DFT results

- TaW4 (C2/m, monoclinic), (013)-oriented surface: r²SCAN γ_surf 3.65 J/m2